DFT results

With r²SCAN+rVV10, we obtain for NaSrAs (P-62m) a static dielectric constant κ of 15.4.

Calculations on rhombohedral potassium yttrium sulfide KYS2 (No. 166) with r²SCAN+rVV10 yield a static dielectric constant κ of 10.6.

With r²SCAN+rVV10, we obtain for rhombohedral cesium indium oxide CsInO (No. 160) a static dielectric constant κ of 15.7.

With DFT (r2SCAN), we obtain for hexagonal Sc2O2Se (No. 194) a static dielectric constant κ of 17.4.